Simulation summary

When P21/c HfO2 with 9.38% of the cations replaced by La and 9.38% by P (stress-free, Hf26La3P3O64 SQS supercell, one configuration) is calculated with DFT-r2SCAN (remark: not checked against measurements), the short lattice constant of the pseudocubic cell is 5.142 angstrom, the median of the three pseudocubic lattice parameters is 5.259 angstrom and the length of the longest pseudocubic cell edge is 5.390 angstrom.

When the platinum antimonide Pt3Sb2 in Ibam, No. 72 (r2SCAN-relaxed structure, c < a < b) is calculated with DFT-r2SCAN, the Sharvin conductance per unit area through the (001) plane is 0.336 ×10¹⁵ S/m², the Sharvin conductance per unit area through the (100) plane is 0.276 ×10¹⁵ S/m², the Sharvin conductance per unit area through the (010) plane is 0.310 ×10¹⁵ S/m², the Sharvin conductance per unit area through the (110) plane is 0.308 ×10¹⁵ S/m², the Sharvin conductance per unit area through the (101) plane is 0.316 ×10¹⁵ S/m² and the Sharvin conductance per unit area through the (011) plane is 0.339 ×10¹⁵ S/m².

We ran ωB97M-V/SMD//B3LYP-D4 on Si–C bond cleavage in the SiC or SiCO cluster model Si(OH)F2-CH2SiH3 by HF in aqueous solution (3 additional explicit H₂O, etchant at 1 mol L⁻¹, associative reaction path) (remark: this method missed its lab check) and found that its electronic energy change on forming the reactant complex from the isolated reactants is -30.3 kJ mol⁻¹, its electronic energy of the first saddle point (Si–F bond making with 2 H transfers) relative to the separated-reactant asymptote is 7.4 kJ mol⁻¹, its electronic energy of INT (adduct) relative to infinitely separated reactants is -37.3 kJ mol⁻¹, its electronic energy ΔE_el of the second TS (H transfer with rupture of the Si–C bond) referenced to the infinitely separated reactants is 96.0 kJ mol⁻¹ and its ΔE_elec of the product complex vs. separated reactants is -116.6 kJ mol⁻¹.

We ran PBE0-D3(BJ)/SMD//B3LYP-D4 on the aqueous oxidation of the Si-Si bond of Si(SiH3)(NH2)(OH)-SiH3 (a cluster model of silicon with nitrogen) by peracetic acid (stepwise oxidative pathway, 1 M etchant, 3 added explicit waters) (remark: this method missed its lab check) and found that its largest free energy barrier at 25 °C measured from the reactants or any preceding minimum is 41.7 kJ mol⁻¹ and its base-10 logarithm of the per-bond Eyring rate in s⁻¹ at 25 °C and an etchant concentration of 1 mol L⁻¹ is 5.5.

We ran HSE06 on r2SCAN geometries on the lanthanum oxide La2O3 in P-3m1, No. 164 (A-type structure, in shear on (0001) along [-12-10], other stresses relaxed) (remark: the structure may change to another form before the highest stress; the indices depend on the axes' setting, which may be turned 180° about c from the usual one; on a coarse k-mesh that may miss the band edges) and found that its bandgap at the r2SCAN peak stress is 4.37 eV.

We ran r2SCAN+rVV10 on an unsupported (011) nanosheet comprising 8 cationic layers of orthorhombic Pca21-HfO2 (polar axis c, in-plane lattice relaxed, with areas as cut, with 1 × (OH⁻ added on the positive face and H⁺ added on the negative face) per 37 Å² cell) (remark: not checked against measurements; rough, as the bare film leaves this phase) and found that its E(products) − E(reactants) per pair of charges put on the faces when the bare slab takes up H2O is 0.028 eV.

When gaseous MoCp2(OH)2 (name: bis(cyclopentadienyl)dihydroxomolybdenum) is calculated with ωB97X-D3(BJ), the center-to-ligand d_min(Mo–C) is 2.261 angstrom, the longest Mo–C distance from the central atom to a ligand is 2.385 angstrom, the center-to-ligand d_min(Mo–O) is 1.992 angstrom, the longest Mo–O distance from the central atom to a ligand is 2.032 angstrom, the angle at Mo between the Cp ring centers is 138 degrees and the min ∠(Cp–Mo–O) is 106 degrees.

We ran r2SCAN+rVV10 on a free-standing (111) film of 5 cation layers cut from monoclinic (P21/c) Hf0.5Zr0.5O2 (Hf and Zr in alternate planes, at -1.5% biaxial strain, bare) (remark: not checked against measurements) and found that its cation interlayer distance d_1,2, counted from the higher-vacuum-level face is 2.860 angstrom, its cation interlayer distance d_2,3, counted from the higher-vacuum-level face is 2.869 angstrom, its cation interlayer distance d_3,4, counted from the higher-vacuum-level face is 2.869 angstrom and its cation interlayer distance d_4,5, counted from the higher-vacuum-level face is 2.861 angstrom.